DFT results

PET-OMAD-S (machine-learned potential) gives substitutional As on the S site (site 4 of 4) in triclinic Pt5S4Se3Te3 in #1 (site fraction 1/8) (remark: doubtful: it includes the strain energy of another functional's geometry) a substitution energy of 0.19 eV.
GGA-PBEsol gives substitutional Al on the Zn site in hexagonal BaPtZn in #194 (site fraction 1/12) a substitution energy of -0.25 eV.
r2SCAN+D3(BJ) predicts that substitutional Ga on the Cu site (site 1 of 2) in kesterite copper zinc tin selenide in #82 (site fraction 1/8) (remark: doubtful) has a substitution energy of 0.73 eV.
GGA-PBEsol gives substitutional As on the Te site (next to 2 Cu) in monoclinic YCuTe2 in #10 (site fraction 1/16) (remark: doubtful: it includes the strain energy of another functional's geometry) a substitution energy of 0.64 eV.